Si₃O₆At (C2/m) | G0W0@r2SCAN | calculated excess of the least direct gap over the band gap by G0W0, before the exciton 0.04 eV
Ca2Ta2O7 (Fd-3m) | G0W0@r2SCAN | calculated excess of the least direct gap over the band gap by G0W0, before the exciton 0.00 eV
TeSeO₄ (Pmc2₁) | G0W0@r2SCAN | calculated excess of the least direct gap over the band gap by G0W0, before the exciton 0.05 eV
Hg₅S₄O₁₄ (C2) | G0W0@r2SCAN | calculated excess of the least direct gap over the band gap by G0W0, before the exciton 0.08 eV